Calculated properties

When a SiI$_2$ surface species on C54-TiSi$_2$(131) with Si and Ti in the outermost layer (axis lengths a < b < c) is calculated with optB88-vdW//rev-vdW-DF2 (remark: the same calculation in rev-vdW-DF2 missed its lab check; some starts fell apart, so it may be short-lived), the E$_{ad}$ (negative = bound) is -3.09 eV and the formation energy relative to HI(g), SiH$_4$(g) and H$_2$(g) is -3.21 eV.